First-principles data

HISS run on Si vacancy with added 3 H near the interface of pseudomorphic Si0.75Ge0.25 on Si(001), 3.4 Å into the Si0.75Ge0.25 from interface 1 (remark: one site in one model; a nearby site is lower; a lower state of another sort isn't counted; not checked against measurements) finished: binding energy (positive if bound) relative to 3 free H atoms (charge 0 before and after) = 9.48 eV, binding energy (positive if bound) relative to 3 free H atoms (charge -1 before and after) = 9.32 eV, binding energy (positive if bound) relative to 3 free H atoms (Fermi level at mid-gap of Si0.75Ge0.25) = 9.48 eV
r²SCAN run on Ga vacancy with added 3 H near the interface of amorphous Al2O3 on amorphous InGaZnO4, 2.2 Å into the amorphous InGaZnO4 from interface 1 (remark: one site in one model; an unsure charge correction; the passivant doesn't stay bonded at the defect; the defect moves or rebonds away from this site; its depth differs with its charge; not checked against measurements) finished: binding energy (positive if bound) relative to 3 free H atoms (Fermi level at mid-gap of amorphous InGaZnO4) = 13.36 eV, binding energy (positive if bound) relative to 3 free H atoms (Fermi level at the CBM of amorphous InGaZnO4) = 11.55 eV